DFT results

Formula	Method	Remark	Reaction energy relative to isolated adsorbed species, without coadsorbate interactions [eV]
scission of surface-bound CCCHCHCC into surface-bound CHCHCC and C2 on Mo(321)	optB88-vdW//rev-vdW-DF2	not checked against measurements	-0.38